DFT results

formula & case & method & remark & result \\
\hline
pristine Mo(110) & reaction Mo(PhEt)2 → C16H19Mo* + H* (by C-H scission; Mo(PhEt)2 = bis(ethylbenzene)molybdenum) at a full inhibitor layer of bis(dimethylamino)dimethylsilane (bound by SiMe2(NMe2)2 → SiC6H17N2* + ½ H2; 2.0 per nm²), less one molecule per cell,, 1.54 nm² supercell & r2SCAN+rVV10 & a spectator ligand has slipped on or left its metal & QTAIM charge of the reacting Mo atom at the transition state 0.00 e; QTAIM charge of the reacting C atom at the transition state -0.34 e; QTAIM charge of the reacting H atom at the transition state -0.15 e \\
methyl-modified amorphous SiO$_{2}$ (SiOCH surrogate, 2.8 Si-CH$_{3}$ and 1.4 OH groups/nm²) with O-H* converted to O-MoOF$_{3}$* by MoOF$_{4}$ through HF elimination & reaction MoOF3* + H2 → MoHF3(OH)*, 1.45 nm² supercell & r2SCAN+rVV10 & one patch of a glass that a learned potential made; the reference surface relaxed to a lower form; the slab may have a lower form & QTAIM charge of the reacting Mo atom at the transition state 2.89 e; QTAIM charge of the reacting O atom at the transition state -0.86 e \\
pristine W(110) & reaction MoCl5 → MoCl4* + Cl* at a full inhibitor layer of C6H6 (bound by C6H6 → C6H5* + ½ H2; 2.7 per nm²), 1.48 nm² supercell & r2SCAN+rVV10 & the inhibitors move aside, over an unknown barrier & QTAIM charge of the reacting Mo atom at the transition state 1.37 e; QTAIM charge of the reacting Cl atom at the transition state -0.61 e \\
TiN(111), with a full layer of O in the places of the next N, and H on one O in three, carrying the product of O-H* + MoO2Cl2 → O-MoO2Cl* + HCl & reaction MoO2Cl* + H2 → MoHOCl(OH)*, 0.93 nm² supercell & r2SCAN+rVV10 & the reference surface relaxed to a lower form; the surface rearranged as it relaxed & QTAIM charge of the reacting Mo atom at the transition state 2.27 e; QTAIM charge of the reacting O atom at the transition state -1.16 e \\
pristine Cu(111) & reaction MoO2Cl2 → MoO2Cl* + Cl* at a full inhibitor layer of ethanol (bound by EtOH → C2H5O* + ½ H2; 4.7 per nm²), less one molecule per cell,, 1.48 nm² supercell & r2SCAN+rVV10 & the inhibitors move aside, over an unknown barrier & QTAIM charge of the reacting Mo atom at the transition state 2.01 e; QTAIM charge of the reacting Cl atom at the transition state -0.60 e \\
pristine Ru(0001) & reaction MoO2Cl2 → MoOCl* + O* + Cl* (in which further bonds part too), 1.01 nm² supercell & r2SCAN+rVV10 & the saddle may be that of another motion & QTAIM charge of the reacting Mo atom at the transition state 1.61 e; QTAIM charge of the reacting O atom at the transition state -0.91 e \\
amorphous Al2O3 with 7.2 OH per nm² & reaction O-H* + MoCp2H2 → O-MoH(C5H5)2* + H2 (MoCp2H2 = bis(cyclopentadienyl)dihydridomolybdenum), 1.11 nm² cell & r2SCAN+rVV10 & one patch of a glass that a learned potential made; the slab has a lower form & QTAIM charge of the reacting Mo atom at the transition state 1.60 e \\